Calculated properties

We ran HSE06 hybrid DFT on Rb4RuF6 (space group R-3c) and found that its theoretical smallest direct band-gap energy E_g,dir is 3.54 eV.
When the (001) surface of scheelite-type SrMoO4 (space group I41/a) is calculated with r2SCAN meta-GGA, the E_vac − E_VBM is 7.40 eV.
When the (001) orthorhombic B6As2P surface (space group Fddd, no. 70) is calculated with r2SCAN+rVV10, the surface formation energy is 0.22 J/m^2.
When monoclinic PdTl2As2Se5 (space group C2/c, no. 15) is calculated with HSE06 hybrid DFT, the theoretical smallest direct band-gap energy E_g,dir is 1.36 eV and the theoretical E_g (with SOC) is 1.24 eV.